Calculated properties

Task: estimate the r2SCAN with spin–orbit coupling result for tetragonal CrNi6Zn (P4/mmm).
Answer: orbital moments (spins along c, Cr) 0.006 μB and orbital moments (spins along a, Cr) 0.002 μB

Q: What does r2SCAN with spin–orbit coupling give for hexagonal ScCo2Sn (P63/mmc)?
A: The magnetic anisotropy constant is 0.13 MJ/m³ and the magnetic anisotropy energy is 0.026 meV per magnetic atom.